With r²SCAN+rVV10, we obtain for Mn3Ti2V3O12 (P1) a volume of 10 Å³ per atom. With r²SCAN, we obtain for Ni1 Sr1 (P6₃/mmc) a volume of 30 Å³ per atom.